CrGeO4 (Cmmm); DFT (r2SCAN); maximum magnetic moment on an individual atom 1.77 μB; μ_0M_s 0.41 T; min(E_non-FM) − E_FM 13 meV per magnetic atom
(H3O)2TiF6 (P41212); r2SCAN+rVV10; atomic volume 9.4 Å³ per atom
NiAs-type ScTe (P63/mmc); r2SCAN+rVV10; ratio of the second-largest to the largest principal plasma energy 0.71; fraction of incident solar radiation absorbed by a flat surface 58 %; visible light transmittance of a film 200 nm thick 1 %; Q_LSP (−ε′/ε″) at 555 nm 0.00; power reflection coefficient at 555 nm 22 %; difference in reflectivity between polarization directions at a wavelength of 555 nm 2 points
calcium zinc oxide (Ca3ZnO) (I4/mcm); DFT (PBEsol); ρ(300 K) 47.5 μΩ cm